First-principles data

GaAl₃B₂P₆ (Cm) was studied in PBE+D3(BJ)+SOC (remark: doubtful: it includes the strain energy of another functional's geometry), where its E_form equals -0.34 eV atom⁻¹.
Within LAK, HfTiV2O8 (Pm) (remark: doubtful: it includes the strain energy of another functional's geometry) is found to have an E_form of -3.08 eV atom⁻¹.
rutile-type ruthenium dioxide was studied in vdW-DF-C09 (remark: doubtful: it includes the strain energy of another functional's geometry), where its E_form equals -1.28 eV atom⁻¹. In experiments on it, the formation enthalpy is -1.054 eV/atom.
Within PBEsol, HfZr3CN3 (P3m1) is found to have an E_form of -1.63 eV atom⁻¹.
Cd3SSeTe (Cm) was studied in AM05, where its E_form equals -0.50 eV atom⁻¹.
Within r2SCAN, Sn₂GeSiO₈ (Pmmm) (remark: doubtful: it includes the strain energy of another functional's geometry) is found to have an E_form of -2.03 eV atom⁻¹.
Within r2SCAN, the Ta-W compound TaW (Cmmm) is found to have an E_form of -0.06 eV atom⁻¹.
Within PBEsol, ordered In₀.₂₅Ga₀.₂₅Al₀.₅ (Pm) is found to have an E_form of 0.10 eV atom⁻¹.
In₃GaSe₃S (Pm) was studied in PBEsol+D3(BJ) (remark: doubtful: it includes the strain energy of another functional's geometry), where its E_form equals -0.48 eV atom⁻¹.
Within PBE+D3(BJ), ordered Mg₀.₅Zn₀.₅Cl₂ (C2/m) is found to have an E_form of -1.59 eV atom⁻¹.
Within r2SCAN, NbP2 (C2/m) is found to have an E_form of -0.77 eV atom⁻¹.
Within PBEsol, SrCuZnGe2 (I-4m2) is found to have an E_form of -0.41 eV atom⁻¹.
Within LDA, ZnAuGe₂ (zinc gold germanide) (Pmn2₁) (remark: doubtful: it includes the strain energy of another functional's geometry) is found to have an E_form of 0.12 eV atom⁻¹.
chalcopyrite BeGeAs₂ was studied in PET-OMat-S (machine-learned potential), where its E_form equals -0.18 eV atom⁻¹.
the Ni-Cu-Al compound NiCuAl (P3m1) was studied in r2SCAN (remark: doubtful: it includes the strain energy of another functional's geometry), where its E_form equals -0.22 eV atom⁻¹.
Hf₂ZrCN₂ (Pm) was studied in PBEsol, where its E_form equals -1.70 eV atom⁻¹.
Mg3SbAs (Cmme) was studied in r2SCAN, where its E_form equals -0.50 eV atom⁻¹.
Within vdW-DF, Tl₃InS₄ (thallium indium sulfide) (I422) is found to have an E_form of -0.36 eV atom⁻¹.
A two-dimensional structure of SnSb₂Te₄ (R3̄m) (layer number N = 1) was studied in rev-vdW-DF2, where its E_form equals -0.13 eV atom⁻¹.
A sheet of TiCrS4 (P2/m) (1 layer) was studied in rev-vdW-DF2, where its E_form equals -1.00 eV atom⁻¹.
SnC (P63mc) was studied in PBE (remark: doubtful: it includes the strain energy of another functional's geometry), where its E_form equals 0.76 eV atom⁻¹.
the Co-Cu-Al compound CoCuAl₂ (Cmme) was studied in LDA (remark: doubtful: it includes the strain energy of another functional's geometry), where its E_form equals -0.44 eV atom⁻¹.
Within PET-OMat-S (machine-learned potential), the V-Al compound V₂Al₅ (P4/mbm) is found to have an E_form of -0.22 eV atom⁻¹.
Y₄AsO₄Cl (P2/m) was studied in PBE, where its E_form equals -3.00 eV atom⁻¹.